Ga2Al3N4P [I-4m2]
functional: DFT (PBEsol)
elastic modulus C33: 194.7 GPa
elastic modulus C44: 115.2 GPa
VRH Poisson's ratio: 0.276
Vickers hardness (empirical model): 12.97 GPa

CdBe2HgTe4 [I-42m]
functional: r2SCAN meta-GGA
elastic modulus C33: 75.54 GPa
elastic modulus C44: 29.03 GPa
mixing energy relative to CdHg3Te4 and CdBe3Te4 in the I-42m structure: 30.62 meV/atom
VRH Poisson's ratio: 0.298
longitudinal sound velocity vl (polycrystalline): 3.605 km/s
aggregate shear-wave velocity VS: 1.933 km/s

LaSc2Al3 [P4/mmm]
functional: DFT (PBEsol)
elastic modulus C33: 98.90 GPa
elastic modulus C44: 72.55 GPa
VRH Poisson's ratio: 0.264

MgCoB [P4/nmm]
functional: DFT (PBEsol)
elastic modulus C33: 110.5 GPa
elastic modulus C44: 89.74 GPa
VRH Poisson's ratio: 0.201
longitudinal sound velocity vl (polycrystalline): 6.871 km/s
aggregate shear-wave velocity VS: 4.202 km/s
Debye temperature from elastic wave velocities: 613.3 K

Mg4Rh2Ag3 [P-3m1]
functional: DFT (PBEsol)
elastic modulus C33: 181.3 GPa
elastic modulus C44: 36.34 GPa
VRH Poisson's ratio: 0.325
longitudinal sound velocity vl (polycrystalline): 4.606 km/s
aggregate shear-wave velocity VS: 2.344 km/s
Debye temperature from elastic wave velocities: 310.1 K

MgLaSn [P4/nmm]
functional: DFT (PBEsol)
elastic modulus C33: 78.24 GPa
elastic modulus C44: 23.91 GPa
VRH Poisson's ratio: 0.276
longitudinal sound velocity vl (polycrystalline): 4.085 km/s
aggregate shear-wave velocity VS: 2.272 km/s
Debye temperature from elastic wave velocities: 249.6 K

IrInO4 [I4_1md]
functional: DFT (PBEsol)
elastic modulus C33: 395.1 GPa
elastic modulus C44: 76.61 GPa
VRH Poisson's ratio: 0.383
longitudinal sound velocity vl (polycrystalline): 5.657 km/s
aggregate shear-wave velocity VS: 2.462 km/s
Debye temperature from elastic wave velocities: 364.2 K

LaPtAuSi2 [P4/nmm]
functional: DFT (PBEsol)
elastic modulus C33: 223.8 GPa
elastic modulus C44: 78.32 GPa
VRH Poisson's ratio: 0.302
longitudinal sound velocity vl (polycrystalline): 4.664 km/s
aggregate shear-wave velocity VS: 2.482 km/s
Debye temperature from elastic wave velocities: 312.2 K